Computed values

| formula | symmetry | system | theory | result |
|---|---|---|---|---|
| ordered GaSb0.5P0.5 | Pmc21 | on the lattice of Ga2AsP | PET-OMAD-S+D3(BJ) (machine-learned potential) | Voigt–Reuss–Hill shear modulus 31.90 GPa; modulus of elasticity (Hill average) 87.46 GPa; ν_H 0.371; longitudinal wave speed c_L in a polycrystal 5.150 km/s; transverse elastic wave velocity in the polycrystal 2.333 km/s; Debye temperature from elastic constants 285.2 K |
| Sc2BaS4O12 | P-1 | - | mBEEF | m_e* 1.80 m_0 |
| CdBeGeO4 | I-4 | - | DFT (PBEsol) | Debye temperature from elastic constants 433.9 K |
| Ta3FeCo7Sn | R3m | at 12 GPa | PBEsol+DMFT | max. long-lived d moment (PM state) 0.742 Bohr magnetons; maximum instantaneous local moment of a d shell 1.891 Bohr magnetons; quasiparticle mass renormalisation 1.474 |